Computed values

With DFT (r2SCAN), we obtain for BaNb2O4 (Pbcm, orthorhombic) an electron effective mass along [100] of 1.1 m₀, an electron m* (∥ c) of 1.5 m₀ and a me* along b of 2.4 m₀. Calculations on NaOPaS2 (Cmcm, orthorhombic) with DFT (r2SCAN) yield an electron m* (∥ c) of 3.9 m₀, a me* along b of 9.1 m₀ and an electron effective mass along [100] of 9.7 m₀. Calculations on K2ScHBr6 (P-1) with r2SCAN+rVV10 yield a conduction-band effective mass along the [011] axis of 2.4 m₀ and an effective electron mass at 3° to the a* axis of 29 m₀. With DFT (r2SCAN), we obtain for GeLi4O6Pb (C2, monoclinic) a me* along b of 0.47 m₀, an electron mass 8° off the a-axis of 0.53 m₀ and a me* at 8° from the ab-plane normal of 0.80 m₀.